zircon-type LuVO4 [I41/amd], temperature: 300
functional: Boltzmann equation in r²SCAN+U
average lattice thermal conductivity at room temperature (r2SCAN+U): 6.80 W m⁻¹ K⁻¹
r2SCAN+U BTE phonon thermal conductivity κph in the direction of poorest heat conduction at room temperature: 6.45 W m⁻¹ K⁻¹
lattice thermal conductivity anisotropy κ_max/κ_min at room temperature (r2SCAN+U, BTE): 1.17
average frequency-normalised phonon broadening at room temperature from r2SCAN+U Boltzmann transport calculations: 2.30 %
relative contribution of phonon coherences to the lattice thermal conductivity at room temperature (BTE, r2SCAN+U): 5.00 %
experiment: thermal conductivity 8 W/(m K) (single crystal, along c, undoped, approximate literature average)

CoCrB2O6 [R-3], temperature: 300
functional: Boltzmann equation in r²SCAN+U
remark: without scattering by spins
average lattice thermal conductivity at room temperature (r2SCAN+U): 47.4 W m⁻¹ K⁻¹
r2SCAN+U BTE phonon thermal conductivity κph in the direction of poorest heat conduction at room temperature: 42.70 W m⁻¹ K⁻¹
lattice thermal conductivity anisotropy κ_max/κ_min at room temperature (r2SCAN+U, BTE): 1.17